Formula  Case  Functional  Remark  Result
bare α-Al2O3(0001)  surface Al atom (bonded to 5 O; 1.5 Å below the adsorbate-free surface's top heavy atom) beside reacted SiMe2(NMe2)2 (split into C4H12NSi (on Al and O) and C2H6N (on Al)), coverage 0.73 per nm²  r2SCAN ΔSCF on r2SCAN+rVV10 geometries  its lab check passed, but had no case like this; its calibration, in a metal, may not carry over; other products may be lower  core-level Al 2p3/2 binding energy (from the vacuum level of the adsorbate-free surface, calibrated to one measured line) 78.88 eV
NiAl(110) (clean surface)  surface Al atom (bonded to 6 Ni and 3 Al, and to F of the adsorbate; 0.2 Å above the adsorbate-free surface's top heavy atom; one of 4 alike) beside intact adsorbed MoF6, adsorption density 1.08 nm⁻²  r2SCAN ΔSCF on r2SCAN+rVV10 geometries  its lab check passed, but had no case like this; partly dissociated, with a bond stretched by over 18%; its calibration, in a metal, may not carry over  core-level Al 2p3/2 binding energy (from the Fermi level, calibrated to one measured line) 72.84 eV